Calculated properties

According to TASK on r2SCAN geometries, Cd-doped InP (F-43m, 3.1×10²⁰ cm⁻³, 1.56% of In sites substituted) (periodic doping, neutral charge state, lattice vectors held at pristine r2SCAN+rVV10 values, SOC off) (remark: the same calculation in HSE06 missed its lab check) has a rise of the absorption edge of 0.180 eV, an optical effective mass of the holes of 0.508 m_e and a unscreened plasma energy of 0.913 eV.

According to TASK on r2SCAN geometries, ZnO (space group P63mc) with 2.08% Hf occupancy of the Zn sites (8.8×10²⁰ Hf atoms per cm³) (periodic dopants in the neutral charge state, lattice vectors of the r2SCAN-relaxed undoped host, spin-orbit effects omitted) (remark: the same calculation in HSE06 missed its lab check) has a rise of the absorption edge (undoped host with as many electrons in rigid bands) of 1.584 eV, an optical effective mass (undoped host with as many electrons in rigid bands) of 0.506 m_e and a unscreened plasma energy (undoped host with as many electrons in rigid bands) of 2.19 eV.

According to r2SCAN meta-GGA, Fd-3m Ge_(1−x)Sb_x with x = 1.85% (8.1×10²⁰ substitutional Sb atoms per cm³) (periodic arrangement of neutral dopant atoms, undoped bulk r2SCAN cell dimensions, without spin-orbit coupling, E_CBM evaluated at L) (remark: the same calculation in HSE06 missed its lab check; the sampled k-points may miss some valleys) has a rise of the absorption edge (undoped host with as many electrons in jellium) of 0.513 eV, an optical effective mass (undoped host with as many electrons in jellium) of 0.176 m_e and a unscreened plasma energy (undoped host with as many electrons in jellium) of 2.52 eV.

At the HSE06 on r2SCAN geometries level, tin-doped In2O3 (Ia-3) containing 9.5×10²⁰ cm⁻³ of substitutional Sn_In (3.12% of that sublattice) (periodic supercell, dopant charge state q = 0, site next to 6 O, undoped r2SCAN cell parameters, site point group -3, SOC not included) (remark: this method missed its lab check; another form is close in energy, and other methods may prefer it) shows a rise of the absorption edge (undoped host with as many electrons in rigid bands) of 1.213 eV, an optical effective mass (undoped host with as many electrons in rigid bands) of 0.375 m_e and a unscreened plasma energy (undoped host with as many electrons in rigid bands) of 1.87 eV.

According to r2SCAN meta-GGA, InP (F-43m) with Mg on 1.56% of the In sites (3.1×10²⁰ cm⁻³) (periodic array of neutral dopants, at the undoped r2SCAN+rVV10 lattice, no spin-orbit coupling) (remark: the same calculation in HSE06 missed its lab check) has a rise of the absorption edge of 0.229 eV, an optical effective mass of the holes of 0.510 m_e and a unscreened plasma energy of 0.911 eV.

At the LAK on r2SCAN geometries level, Mg-doped GaAs (F-43m, 6.9×10²⁰ cm⁻³, 3.12% of Ga sites substituted) (periodic dopants in the neutral charge state, lattice vectors of the r2SCAN-relaxed undoped host, spin-orbit effects omitted) (remark: the same calculation in HSE06 missed its lab check) shows a rise of the absorption edge (undoped host with as many holes in rigid bands) of 0.415 eV, an optical effective mass (undoped host with as many holes in rigid bands) of 0.426 m_e and a unscreened plasma energy (undoped host with as many holes in rigid bands) of 1.49 eV.

According to TASK on r2SCAN geometries, F-43m InP with [Si_In] = 1.2×10²¹ cm⁻³ (6.25% of In sites) (periodic doping, neutral charge state, lattice vectors held at pristine r2SCAN+rVV10 values, SOC off) (remark: the same calculation in HSE06 missed its lab check; the sampled k-points may miss some valleys) has a rise of the absorption edge (undoped host with as many electrons in jellium) of 0.937 eV, an optical effective mass (undoped host with as many electrons in jellium) of 0.308 m_e and a unscreened plasma energy (undoped host with as many electrons in jellium) of 2.34 eV.

At the HSE06 on r2SCAN geometries level, C2/m β-Ga2O3 with 4.17% Sn-for-Ga substitution (1.6×10²¹ dopants per cm³) (ordered array of neutral impurities, 6 nearest-neighbor O, pure host's r2SCAN lattice, local symmetry Cs, spin-orbit coupling neglected) (remark: this method missed its lab check) shows a rise of the absorption edge (undoped host with as many electrons in rigid bands) of 1.395 eV, an optical effective mass (undoped host with as many electrons in rigid bands) of 0.466 m_e and a unscreened plasma energy (undoped host with as many electrons in rigid bands) of 2.17 eV.

According to TASK on r2SCAN geometries, cerium-doped R3m InGaZnO4 with a dopant concentration of 3.1×10²¹ cm⁻³ (25% of the gallium sites) (layered Ga/Zn ordering, periodically repeated neutral impurities, r2SCAN lattice of the pure host crystal, spin-orbit coupling not included) (remark: the same calculation in HSE06 missed its lab check; dopant states pin the Fermi level, so the carrier count is an estimate) has a rise of the absorption edge (undoped host with as many electrons in rigid bands) of 0.666 eV, an optical effective mass (undoped host with as many electrons in rigid bands) of 0.361 m_e and a unscreened plasma energy (undoped host with as many electrons in rigid bands) of 1.28 eV.

At the HSE06 on r2SCAN geometries level, crystalline germanium (Fd-3m) doped to 1.4×10²¹ cm⁻³ with substitutional arsenic (3.12 atomic percent) (periodic arrangement of neutral dopant atoms, undoped bulk r2SCAN cell dimensions, without spin-orbit coupling, E_CBM evaluated at L) (remark: this method missed its lab check; the sampled k-points may miss some valleys) shows a rise of the absorption edge (undoped host with as many electrons in jellium) of 0.553 eV, an optical effective mass (undoped host with as many electrons in jellium) of 0.201 m_e and a unscreened plasma energy (undoped host with as many electrons in jellium) of 3.07 eV.

At the LAK on r2SCAN geometries level, ZnO (P63mc) with Hf on 2.78% of the Zn sites (1.2×10²¹ cm⁻³) (periodic array of neutral dopants, at the undoped r2SCAN lattice, no spin-orbit coupling) (remark: the same calculation in HSE06 missed its lab check) shows a rise of the absorption edge (undoped host with as many electrons in rigid bands) of 1.856 eV, an optical effective mass (undoped host with as many electrons in rigid bands) of 0.561 m_e and a unscreened plasma energy (undoped host with as many electrons in rigid bands) of 2.40 eV.

According to LAK on r2SCAN geometries, monoclinic Ga2O3 (β phase, C2/m) with a substitutional Cl density of 6.3×10²⁰/cm³ (1.11% of the O lattice sites) (periodic array of neutral dopants, site beside 3 Ga (1 of them tetrahedral), at the undoped r2SCAN lattice, no spin-orbit coupling) (remark: the same calculation in HSE06 missed its lab check) has a rise of the absorption edge (undoped host with as many electrons in rigid bands) of 0.828 eV, an optical effective mass (undoped host with as many electrons in rigid bands) of 0.393 m_e and a unscreened plasma energy (undoped host with as many electrons in rigid bands) of 1.49 eV.

According to TASK on r2SCAN geometries, GaN (P63mc) with Be on 1.39% of the Ga sites (6.1×10²⁰ cm⁻³) (periodic array of neutral dopants, at the undoped r2SCAN lattice, no spin-orbit coupling) (remark: the same calculation in HSE06 missed its lab check) has a rise of the absorption edge of 0.153 eV, an optical effective mass of the holes of 1.46 m_e and a unscreened plasma energy of 0.758 eV.

At the r2SCAN meta-GGA level, monoclinic Ga2O3 (β phase, C2/m) with a substitutional Zr density of 9.5×10²⁰/cm³ (2.5% of the Ga lattice sites) (periodic supercell, dopant charge state q = 0, site next to 6 O, undoped r2SCAN cell parameters, SOC not included) (remark: the same calculation in HSE06 missed its lab check) shows a rise of the absorption edge (undoped host with as many electrons in rigid bands) of 1.048 eV, an optical effective mass (undoped host with as many electrons in rigid bands) of 0.426 m_e and a unscreened plasma energy (undoped host with as many electrons in rigid bands) of 1.76 eV.

At the TASK on r2SCAN geometries level, germanium-doped R3m InGaZnO4 with a dopant concentration of 1.4×10²¹ cm⁻³ (11.1% of the gallium sites) (layered Ga/Zn ordering, periodically repeated neutral impurities, r2SCAN lattice of the pure host crystal, spin-orbit coupling not included) (remark: the same calculation in HSE06 missed its lab check) shows a rise of the absorption edge (undoped host with as many electrons in rigid bands) of 1.265 eV, an optical effective mass (undoped host with as many electrons in rigid bands) of 0.476 m_e and a unscreened plasma energy (undoped host with as many electrons in rigid bands) of 1.99 eV.

At the TASK on r2SCAN geometries level, Sn-doped InAs (F-43m, 2.8×10²⁰ cm⁻³, 1.56% of In sites substituted) (periodic doping, neutral charge state, lattice vectors held at pristine r2SCAN+rVV10 values, SOC off) (remark: the same calculation in HSE06 missed its lab check; the sampled k-points may miss some valleys) shows a rise of the absorption edge (undoped host with as many electrons in jellium) of 1.221 eV, an optical effective mass (undoped host with as many electrons in jellium) of 0.255 m_e and a unscreened plasma energy (undoped host with as many electrons in jellium) of 1.23 eV.